rhombohedral MoTeSe (space group R3m) was studied in r2SCAN+rVV10, where its enthalpy of formation equals -0.51 eV per atom.